DFT results

formula	symmetry	theory	result
LaPdCu2Ga2	Cmmm, #65	r2SCAN	mean Bader basin volume (La) 21.9 Å³; mean Bader basin volume (Pd) 20.9 Å³; mean Bader basin volume (Cu) 15.2 Å³; mean Bader basin volume (Ga) 15.2 Å³
MgS2	Pa-3, #205	r²SCAN shifted to the HSE06 gap	refractive index at long wavelengths 2.25; electronic permittivity 5.06; refractive index at 589 nm 2.33; Abbe number 21; onset of direct absorption at 1 per μm 4.00 eV; theoretical onset above band gap 0.47 eV
Sr2RuTaO6	C2/m, #12	r2SCAN	sizes of spin moments (with spin-orbit coupling, Ru) 0.60 μB; net spin moment (with spin-orbit coupling) 0.99 μB per formula unit
gadolinium oxynitrate (GdO(NO3))	Aem2, #39	r²SCAN+rVV10	mean spins with what they induce (Gd) 7 μB